First-principles data

NaSb [P21/c] by r2SCAN meta-GGA => G 11 GPa, Young's modulus 28 GPa
Ti6N5 [C2/m] by r2SCAN meta-GGA => G 161 GPa, Young's modulus 397 GPa
Zr2Zn2Al [Cmmm] by r2SCAN meta-GGA => G 70 GPa, Young's modulus 175 GPa
orthorhombic MoB by r2SCAN meta-GGA => G 207 GPa, Young's modulus 513 GPa; vs experiment: MoB (α, I41/amd): Young's modulus 345 GPa (298 K)
Ba4Nb4O11 [P4/mmm] by r2SCAN meta-GGA => G 89 GPa, Young's modulus 225 GPa
Sr2CoWO6 [P2_1/c] by r2SCAN+U => G 65 GPa, Young's modulus 170 GPa
K3Sb [P6_3/mmc] by r2SCAN+rVV10 => G 8 GPa, Young's modulus 20 GPa
Cs3Mn3V4O16 [P-1] by r2SCAN+U => G 21 GPa, Young's modulus 52 GPa
Mn2Sn [P6_3/mmc] by r2SCAN meta-GGA => G 30 GPa, Young's modulus 79 GPa
LaAgTa2O7 [I-4m2] by r2SCAN meta-GGA => G 34 GPa, Young's modulus 92 GPa
Hf4NiGa [P4/mcc] by r2SCAN meta-GGA => G 23 GPa, Young's modulus 66 GPa
CuGaSnS4 [I-4] by r2SCAN+rVV10 => G 27 GPa, Young's modulus 68 GPa
FeAl2Si2 [C2/m] by r2SCAN meta-GGA => G 63 GPa
GeSe [R-3m] by r2SCAN meta-GGA => G 15 GPa, Young's modulus 37 GPa
Zr4TaN4 [I4/m] by r2SCAN meta-GGA => G 143 GPa, Young's modulus 359 GPa
Rb2Pb(SeO3)2 [R-3m] by r2SCAN+rVV10 => G 17 GPa, Young's modulus 46 GPa